First-principles data

- Al₈Mo₃ (space group C2/m), Al_Mo–V_Mo defect complex, angle between the a and c axes of 101°: r2SCAN (remark: this method missed its lab check on diffusion in compounds; uses lower magnetic states in which it wasn't relaxed) effective formation energy (stoichiometric crystal at 300 °C) 3.70 eV